First-principles data

monoclinic ZrO2 in P21/c, Ge on Zr's site next to Mg on Zr's site, charge -1, spin 1/2, about C1 symmetry, nucleus: O with 3 Zr at 2.12 to 2.16 Å and 1 O at 2.14 Å, 2.14 Å from the atom with the most spin
functional: HSE06
remark: this charge is never the stable one
¹⁷O hyperfine coupling (A$_{xx}$ + A$_{yy}$ + A$_{zz}$)/3: -71.3 MHz
anisotropic ¹⁷O hyperfine coupling constant b (A∥ = a + 2b): -65.9 MHz
oxygen-17 quadrupole coupling constant (QCC): -5.37 MHz
asymmetry parameter η: 0.26
Voronoi atomic spin population ρ: 0.398 electrons
s-orbital spin population in the atom's PAW sphere: 0.011 electrons

α-aluminum(III) oxide in No. 167, Ga–H complex ($\mathrm{Ga_{Al}}$–$\mathrm{H_{i}}$), charge 0, spin 1/2, about C3 symmetry, nucleus: O with 3 Al at 1.85 to 1.95 Å, 1 Ga at 1.93 Å and 1 H at 2.07 Å, 2.07 Å from the atom with the most spin, mean of 3 alike
functional: r²SCAN on HSE06 geometries
remark: this charge is never the stable one; in a test radical the isotropic part was over 25% off the all-electron value
¹⁷O hyperfine coupling (A$_{xx}$ + A$_{yy}$ + A$_{zz}$)/3: -43.5 MHz
anisotropic ¹⁷O hyperfine coupling constant b (A∥ = a + 2b): -11.7 MHz

cubic Y2O3 in Ia-3, Si on Y's site next to Zr on Y's site, charge +1, spin 1/2, on the Y site with 6 O at a mean 2.28 Å and the Y site with 6 O at a mean 2.28 Å, about C1 symmetry, nucleus: O with 1 Si at 1.66 Å, 2 Y at 2.49 to 2.66 Å and 1 Zr at 2.76 Å, 2.76 Å from the atom with the most spin
functional: HSE06
remark: this charge is never the stable one
¹⁷O hyperfine coupling (A$_{xx}$ + A$_{yy}$ + A$_{zz}$)/3: -39.2 MHz
anisotropic ¹⁷O hyperfine coupling constant b (A∥ = a + 2b): -2.25 MHz
oxygen-17 quadrupole coupling constant (QCC): -4.10 MHz
asymmetry parameter η: 0.36
Voronoi atomic spin population ρ: 0.059 electrons
s-orbital spin population in the atom's PAW sphere: 0.004 electrons

HfZrO4 in Pc, W on Hf's site next to interstitial O, polar orthorhombic phase, Hf and Zr in alternate (001) planes, charge +1, spin 1/2, about C1 symmetry, nucleus: O with 2 Zr at 2.02 to 2.16 Å and 1 Hf at 2.09 Å, 2.48 Å from the atom with the most spin
functional: DD-PBE0 on HSE06 geometries
remark: this charge is never the stable one
¹⁷O hyperfine coupling (A$_{xx}$ + A$_{yy}$ + A$_{zz}$)/3: -4.61 MHz
anisotropic ¹⁷O hyperfine coupling constant b (A∥ = a + 2b): -4.42 MHz
oxygen-17 quadrupole coupling constant (QCC): 2.14 MHz
Voronoi atomic spin population ρ: 0.023 electrons

ferroelectric orthorhombic hafnium(IV) oxide, La–Ta complex ($\mathrm{La_{Hf}}$–$\mathrm{Ta_{Hf}}$), charge -3, spin 1/2, about C1 symmetry, nucleus: O with 2 Hf at 2.03 to 2.09 Å and 1 Ta at 2.09 Å, 2.09 Å from the atom with the most spin
functional: DD-PBE0 on HSE06 geometries
remark: the electron may be partly the host's own
¹⁷O hyperfine coupling (A$_{xx}$ + A$_{yy}$ + A$_{zz}$)/3: -0.64 MHz
anisotropic ¹⁷O hyperfine coupling constant b (A∥ = a + 2b): -3.94 MHz
oxygen-17 quadrupole coupling constant (QCC): 2.44 MHz
Voronoi atomic spin population ρ: 0.038 electrons

β-Ga2O3 in C2/m, Re on Ga's site, charge +3, spin 1/2, on the Ga site with 6 O at a mean 2.00 Å, about Cs symmetry, nucleus: O with 1 Re at 1.88 Å and 2 Ga at 1.92 to 2.13 Å, 1.88 Å from the atom with the most spin, mean of 2 alike
functional: DD-PBE0 on HSE06 geometries
¹⁷O hyperfine coupling (A$_{xx}$ + A$_{yy}$ + A$_{zz}$)/3: -0.79 MHz
anisotropic ¹⁷O hyperfine coupling constant b (A∥ = a + 2b): -12.4 MHz
oxygen-17 quadrupole coupling constant (QCC): -2.31 MHz
Voronoi atomic spin population ρ: 0.061 electrons

HfSiO$_4$ (hafnium(IV) silicate) in No. 141, Hf-site Ni ($\mathrm{Ni_{Hf}}$), charge 0, spin 1, about C1 symmetry, nucleus: O with 1 Si at 1.63 Å, 1 Hf at 2.06 Å and 1 Ni at 2.14 Å, 2.14 Å from the atom with the most spin
functional: DD-PBE0 on HSE06 geometries
¹⁷O hyperfine coupling (A$_{xx}$ + A$_{yy}$ + A$_{zz}$)/3: -16.3 MHz
anisotropic ¹⁷O hyperfine coupling constant b (A∥ = a + 2b): -3.80 MHz
Voronoi atomic spin population ρ: 0.033 electrons

rutile titanium(IV) oxide, Ti-site Co ($\mathrm{Co_{Ti}}$), charge +2, spin 3/2, about Cs symmetry, nucleus: O with 1 Co at 1.81 Å and 2 Ti at 2.22 to 2.24 Å, 2.57 Å from the atom with the most spin
functional: DD-PBE0 on HSE06 geometries
remark: a lower, rearranged state exists
¹⁷O hyperfine coupling (A$_{xx}$ + A$_{yy}$ + A$_{zz}$)/3: -14.6 MHz
anisotropic ¹⁷O hyperfine coupling constant b (A∥ = a + 2b): -35.0 MHz
oxygen-17 quadrupole coupling constant (QCC): -8.28 MHz
Voronoi atomic spin population ρ: 0.707 electrons

rutile germanium(IV) oxide, As–H complex ($\mathrm{As_{Ge}}$–$\mathrm{H_{i}}$), charge +1, spin 1/2, about C1 symmetry, nucleus: O with 2 Ge at 1.87 to 1.92 Å and 1 As at 1.95 Å, 1.95 Å from the atom with the most spin
functional: r²SCAN on HSE06 geometries
remark: this charge is never the stable one; in a test radical the isotropic part was over 25% off the all-electron value
¹⁷O hyperfine coupling (A$_{xx}$ + A$_{yy}$ + A$_{zz}$)/3: -114 MHz
anisotropic ¹⁷O hyperfine coupling constant b (A∥ = a + 2b): -19.3 MHz